| Compound | Space group | Case | Functional | Remark | Result |
|---|---|---|---|---|---|
| Mn3LiS4F2 | #164 | chlorine dopant on a sulfur site (3-fold site), 1 in every 12 substituted | mBEEF | doubtful: it includes the strain energy of another functional's geometry | substitution energy -0.6 eV |
| PtSSe | #166 | - | HSE06+D3 | - | calculated band gap 0.9 eV |
| ZnCd6Se3Te4 | #1 | neutral missing cadmium atom (site 3 of 6), 28-atom simulation cell, with respect to the elemental phases | MACE-MPA-0+D3(BJ) (machine-learned potential) | - | formation energy 1.9 eV |
| Ti4Pt5Zn | P4/mmm | - | r²SCAN+SOC | - | density of states within about 0.2 eV of the Fermi level 0.886 states/eV per atom |
| Al6CuNi2Pt3 | #65 | neutral aluminum antisite on the nickel site, 24-atom supercell | vdW-DF3-opt1 | - | density of states within about 0.4 eV of the Fermi level 0.285 states/eV per atom |
| Ga2Na2O2SSe | #6 | strontium dopant on a sodium site (4-fold site), 1 in every 8 substituted | DFT (r2SCAN) | - | lattice constant a 5.709 Å; lattice constant b 3.837 Å; lattice constant c 7.247 Å; mean distance from the doped site to its 2 nearest neighbours 2.462 Å; change in volume per atom 3.824 % |
| AuCoRh2La6 | #146 | neutral missing lanthanum atom (site 1 of 2), 30-atom supercell | DFT (PBEsol) | - | mean outward shift of the defect site's first shell of neighbours -0.918 Å; largest shift of a host atom 2.325 Å |
| AlCoMn2 | #216 | zinc dopant on an aluminum site, 12.5% Zn-doped | DFT (r2SCAN) | - | calculated gap between filled and empty levels 0.000 eV |
| BiSn5Mg6 | #12 | - | DFT (PBEsol) | - | density of states within about 0.4 eV of the Fermi level 0.418 states/eV per atom |
| FeCo4Pd5PtCu | Pm | - | PBEsol+DMFT | - | calculated band gap 0.0 eV |
| Sn3Y10As3 | #189 | neutral missing tin atom, 32-atom supercell | HISS | - | density of states within about 0.4 eV of the Fermi level 0.589 states/eV per atom |
| CsGeBiBr6 | #149 | - | WC | - | calculated smallest direct gap 2.683 eV |
| AuCsSe2S(001) slab | #15 | thickness t = 14.1 Å | hybrid DFT (HSE06) | - | calculated smallest direct gap 2.652 eV |
| InBiS3 | #62 | - | DFT (PBEsol) | - | bulk modulus 41 GPa |
| Y6AuSe5 | C2/m | - | PET-MAD-S 1.6 (machine-learned potential) | - | lowest optical phonon at the zone centre (negative if imaginary) 63.86 cm⁻¹ |
| Ni2Co2Fe | #166 | - | SevenNet-l3i5 (machine-learned potential) | - | elastic constant C44 73.69 GPa; Poisson's ratio (Hill average) 0.288; longitudinal speed of sound in a polycrystal 5.550 km/s; transverse speed of sound in a polycrystal 3.030 km/s; elastic Debye temperature 451.8 K |